Computed values

CaWON2 (Pmc21), (110) surface, ending in O over N
functional: DFT-r2SCAN
mean tensile surface stress (τ11 + τ22)/2: 1.9 N/m

Zn2TeSe (P3m1), (11-20) surface, ending in Zn2TeSe over Zn2TeSe
functional: r²SCAN+rVV10
mean tensile surface stress (τ11 + τ22)/2: 0.4 N/m

Hf3TaC4 (R-3m), (0001) face, terminated by a half-occupied layer of Ta over C
functional: DFT-r2SCAN
mean tensile surface stress (τ11 + τ22)/2: -2.5 N/m

ZnMn2S4 (Fd-3m), (111) surface, ending in half a plane of Mn over Zn
functional: DFT-r2SCAN
mean tensile surface stress (τ11 + τ22)/2: -0.3 N/m

SrMg2Ag (Cmcm), (010) face, terminated by Sr over 2 Mg
functional: DFT-r2SCAN
mean tensile surface stress (τ11 + τ22)/2: 0.3 N/m

Cr5Al2C3 (R-3m), (01-12) face, terminated by Al over Cr, Cr, C and CrC
functional: DFT-r2SCAN
mean tensile surface stress (τ11 + τ22)/2: 1.4 N/m

Sn3Te2S (Immm), (001) face, terminated by a half-occupied layer of SnS over Sn
functional: r²SCAN+rVV10
mean tensile surface stress (τ11 + τ22)/2: 0.0 N/m

NaSr2OsO6 (P2_1/c), (010) face, terminated by O over O
functional: DFT-r2SCAN
mean tensile surface stress (τ11 + τ22)/2: -0.8 N/m